We ran DFT-PBE on a trigonal Ga₂NAs(112̄0) slab [P3m1, trigonal] (3.6 Å thick film) and found that its IP is 5.26 eV.